monoclinic Rb₃AlGa₂O₆ (space group No. 12) was studied in r²SCAN, where its calculated lowest direct bandgap equals 4.148 eV.
Within r²SCAN, BaMgAsH (space group P4/nmm) is found to have an enthalpy of formation of -1.00 eV atom⁻¹.
tetragonal ordered Mg₀.₅Cd₀.₅Se (space group No. 115) was studied in vdW-DF-C09 (remark: without LO-TO splitting), where its highest phonon wavenumber at q = 0 (without LO–TO splitting) equals 316 1/cm.
Within HSE06, Ga2SnTe4 (space group C2/m) (remark: doubtful: this method may have relaxed the cell to another structure than the given one) is found to have a density of states N(E) averaged over approximately E_F ± 0.2 eV of 0.077 states/eV per atom.
triclinic ordered ScTe₀.₅Se₁.₅ (space group No. 1) was studied in PET-OMat-S (machine-learned potential), where its polycrystalline shear modulus in the Voigt-Reuss-Hill approximation equals 21.11 GPa, its polycrystalline Young's modulus (Hill) equals 52.47 GPa, its highest Gamma-point phonon wavenumber of the calculated cell equals 271.4 1/cm, its enthalpy of mixing ΔH_mix from the C2/m end members ScSe₂ and ScTe₂ equals 10.49 meV atom⁻¹, its ν_H equals 0.242 and its longitudinal wave velocity of the polycrystalline aggregate equals 3.618 km/s.
trigonal SnGeHfO₆ (space group No. 149) was studied in SOGGA11, where its polycrystalline shear modulus in the Voigt-Reuss-Hill approximation equals 97.10 GPa, its polycrystalline Young's modulus (Hill) equals 247.1 GPa, its elastic stiffness c11 equals 343.1 GPa, its elastic stiffness c12 equals 145.5 GPa and its elastic stiffness c13 equals 112.4 GPa.
Within PBEsol, Hf2TiVN (space group P4/mmm) is found to have a lowest q = 0 optical phonon frequency ν_opt (minus sign if imaginary) of 118.4 1/cm.
trigonal ZnGa₂SnO₆ (space group No. 164) was studied in PET-MAD-S 1.6+D3(BJ) (machine-learned potential), where its elastic stiffness c44 equals 26.07 GPa and its ν_H equals 0.261.